{"compound": "CH3CH2I on F/Rh(111) at an F precoverage of 9.9 atoms/nm²", "system": "surface cell area 1.01 nm²", "method": "rev-vdW-DF2", "nearest surface Rh distance from adsorbate I [Å]": 2.69, "C-H bond length of the adsorbed species [Å]": 1.10, "C-C bond length of the adsorbed species [Å]": 1.50, "C-I bond length of the adsorbed species [Å]": 2.24}